compound	case	theory	remark	base-10 logarithm of the equilibrium fractional coverage of the intact adsorbate at 400 °C, without reactions
amorphous SiO$_2$ with 4.1×10¹⁴ OH/cm²	MoO2Br2 adsorbed on a full inhibitor layer of bis(dimethylamino)dimethylsilane (bound by SiMe2(NMe2)2 + H* → SiC4H12N* + C2H7N; 2.1 per nm²), at a gas pressure of 10 Pa, in a 1.45 nm² simulation cell	transition-state theory on HSE06-D3(BJ)//r2SCAN+rVV10	not checked against measurements; one patch of a glass that a learned potential made; the slab has a lower form; with estimated vibrations	-8.1